First-principles data

| Crystal | Symmetry | System | Theory | Total spin-up minus spin-down population of the C atoms [electrons] | Total spin-up minus spin-down population of the Cl atoms [electrons] | Total spin-up minus spin-down population of the Si atoms [electrons] | Total spin-up minus spin-down population of the V atoms [electrons] |
|---|---|---|---|---|---|---|---|
| 4H-silicon carbide | P63mc, no. 186 | C-site Cl neighboring Si-site vanadium, 4H, charge state +1, S = 3/2, C(k) and Si(k) sites, approx. Cs symmetry | DD-PBE0 on HSE06 geometries | 0.34 | 0.06 | 0.85 | 1.75 |